Simulation summary

formula  system  functional  remark  min. E_seg, E(most stable segregation site) − E(most stable site in bulk Ru) [eV]
Sc at the (10-11)[1-210] symmetric tilt grain boundary in hcp Ru  1.52 solute atoms per nm²  PBEsol  the same calculation in r2SCAN missed its lab check  -0.49